When Mo diffusion along the Σ9 (114)[1-10] STGB in bcc W is calculated with DFT-r2SCAN (remark: this method missed its lab check), the E_m(Mo_W–V_W) along [1-10] is 2.02 eV, the E_m(Mo_W–V_W) along [22-1] is 2.02 eV, the Mo interstitial/interstitialcy migration energy, [1-10] direction is 0.85 eV and the Mo interstitial/interstitialcy migration energy, [22-1] direction is 1.55 eV.